{"formula": "LuAlO₃ (LuAP)", "sg": "R3c", "xc": "PBEsol", "remark": "doubtful", "mean interatomic distance between lutetium and its 6 nearest neighbouring atoms [Å]": 2.249}